First-principles data

VW₈(100) surface in I4/mmm, 18.8 Å thin film / optB88-vdW / DOS within ~0.2 eV of EF: 0.645 states/eV per atom
IrRh4Al5 in P4/mmm, (101) surface, 11.7 Å film / DFT (LDA) / DOS within ~0.2 eV of EF: 0.417 states/eV per atom
CaRhN(110) surface in P4/mmm, 12.6 Å thin film / N12 / DOS within ~0.2 eV of EF: 0.429 states/eV per atom
Ir₃ZnGa₂ in P4/mmm / TM / DOS within ~0.2 eV of EF: 0.183 states/eV per atom
Nb₃C₂(0001) surface in R3̄c, 10.0 Å thin film / hybrid DFT (HSE06) / DOS within ~0.2 eV of EF: 0.472 states/eV per atom
Mg3AuZn2 in P4/mmm, (110) surface, 7.0 Å film / DFT (PBEsol) (remark: doubtful) / DOS within ~0.2 eV of EF: 0.425 states/eV per atom
CaPt₂GaSn(101) surface in P4/nmm, 7.9 Å thin film / r2SCAN+SOC / DOS within ~0.2 eV of EF: 0.457 states/eV per atom
ScZr₂Ni₂(100) surface in P4/mbm, 3.6 Å thin film / DFT (r2SCAN) / DOS within ~0.2 eV of EF: 1.137 states/eV per atom
ScIBr in P2₁/m, sheet, N = 3 layers / r2SCAN+D3(BJ) (remark: doubtful: the cells may differ in a second way, such as a distortion that only some of them made, so their differences needn't come from the stated change) / DOS within ~0.2 eV of EF: 0.702 states/eV per atom
HfTe(112̄0) surface in P6̄m2, 9.2 Å thin film / DFT (PBEsol) / DOS within ~0.2 eV of EF: 0.588 states/eV per atom
Ca₈PN₄(001) surface in F4̄3m, 5.2 Å thin film / DFT (PBEsol) / DOS within ~0.2 eV of EF: 0.222 states/eV per atom
Pd₃AuCu(001) surface in C2/c, 8.9 Å thin film / LDA (VWN) / DOS within ~0.2 eV of EF: 1.256 states/eV per atom
ordered IrIn₀.₅Ga₀.₅(110) surface in P4/mmm, 12.6 Å thin film / hybrid DFT (HSE06) / DOS within ~0.2 eV of EF: 0.402 states/eV per atom
PdIrTe₃(010) surface in Cmc2₁, 10.4 Å thin film / DFT (PBEsol) / DOS within ~0.2 eV of EF: 0.686 states/eV per atom
Ni2As in Fm-3m / r2SCAN+rVV10 / DOS within ~0.2 eV of EF: 0.845 states/eV per atom / mean Fermi velocity ⟨vF⟩: 4.459 10⁵ m/s
TiHfCN in P4/mmm / BLYP / DOS within ~0.2 eV of EF: 0.296 states/eV per atom / mean Fermi velocity ⟨vF⟩: 6.636 10⁵ m/s
RuRh₂Co in P4/mmm / WC / DOS within ~0.2 eV of EF: 1.171 states/eV per atom / mean Fermi velocity ⟨vF⟩: 3.973 10⁵ m/s / spin polarisation in the vicinity of the Fermi level: -20.72 % / largest atomic spin magnetic moment: 1.635 Bohr magnetons
Zr₂Ti₂C₃(001) surface in C2/m, 15.8 Å thin film / r2SCAN+rVV10 / DOS within ~0.2 eV of EF: 0.572 states/eV per atom
AuZn₄Ga(110) surface in P4/mmm, 7.3 Å thin film / hybrid DFT (HSE06) (remark: doubtful) / DOS within ~0.2 eV of EF: 0.207 states/eV per atom
Ti2Ru4PtAl3 in R3m / HSE12 / DOS within ~0.2 eV of EF: 0.249 states/eV per atom
La₂PtAl(112̄0) surface in R3m, 11.3 Å thin film / DFT (r2SCAN) / DOS within ~0.2 eV of EF: 0.910 states/eV per atom
HfTaSe in P4/nmm, sheet, layer count 1 / vdW-DF3-opt2 (remark: doubtful) / DOS within ~0.2 eV of EF: 0.669 states/eV per atom
Y5HfN6 in C2/m, (010) surface, 5.1 Å film / DFT (r2SCAN) / DOS within ~0.2 eV of EF: 0.240 states/eV per atom
Pd4Au7 in P-1, (010) surface, 9.7 Å film / DFT (r2SCAN) / DOS within ~0.2 eV of EF: 0.370 states/eV per atom